DFT results

| Compound | Symmetry | System | Method | Remark | Electronic density of states near the Fermi level (within about 0.4 eV) [states/eV per atom] |
|---|---|---|---|---|---|
| MgGa | No. 187 | Si-for-Ga substitution (Si_Ga), 1 of 18 replaced | r2SCAN meta-GGA | doubtful | 0.320 |